DFT results

HF₂⁻-mediated Si–N bond breaking in the Si(OH)₃-N(SiH₃)₂ cluster model of silicon nitride in water, 3 further explicit waters, etchant at 1 mol/L, associative path | r2SCAN-D4/SMD//B3LYP-D4 (remark: this method missed its lab check; the change with temperature is unreliable; ωB97M-V's Si-N barriers are far below those from measured etch rates) | decadic logarithm of the Eyring–Polanyi rate per bond in s⁻¹ at 80 °C with etchant at 1 mol dm⁻³: 3.6
Si-N hydrolysis step in acidic wet etching of SiCN (modeled by the Si(CH₃)₃-NHSiH₃ cluster) with aqueous H₃O⁺, 3 further explicit waters, etchant at 1 mol/L, associative path | r2SCAN-D4/SMD//B3LYP-D4 (remark: this method missed its lab check; the change with temperature is unreliable; ωB97M-V's Si-N barriers are far below those from measured etch rates) | decadic logarithm of the Eyring–Polanyi rate per bond in s⁻¹ at 80 °C with etchant at 1 mol dm⁻³: 5.4 | decadic logarithm of the Eyring–Polanyi rate per bond in s⁻¹ at 160 °C with etchant at 1 mol dm⁻³: 5.2
cleavage of the Si–O bond by aqueous OH⁻ in the Si(OH)F₂-OSi(OH)₃ cluster model of SiO₂, 3 further explicit waters, etchant at 1 mol/L, associative path | ωB97M-V/C-PCM//B3LYP-D4 (remark: this method missed its lab check; the change with temperature is unreliable) | decadic logarithm of the Eyring–Polanyi rate per bond in s⁻¹ at 80 °C with etchant at 1 mol dm⁻³: 4.6
ethylenediamine-assisted hydrolysis of the Si–O bond in Si(OH)₃-OSiH₃ (SiO₂ cluster model) in aqueous solution, 3 further explicit waters, etchant at 1 mol/L, associative path | PBE0-D3(BJ)/SMD//B3LYP-D4 (remark: this method missed its lab check; the change with temperature is unreliable) | decadic logarithm of the Eyring–Polanyi rate per bond in s⁻¹ at 80 °C with etchant at 1 mol dm⁻³: 3.7